- trisilylamine adsorbed on aminated monoclinic HfO2(001), with 3.8 bridging NH2 and 3.8 bridging OH per nm², intact molecule, surface coverage 0.95 nm^-2: r²SCAN+rVV10 (remark: the surface is metastable, as it has a lower form) surface deformation energy 0.86 eV, adsorbate strain energy (distortion/interaction analysis) 2.72 eV, interaction term of the adsorption energy, with adsorbate and surface in their deformed geometries -4.34 eV, adsorption energy contribution from nonlocal vdW correlation -0.53 eV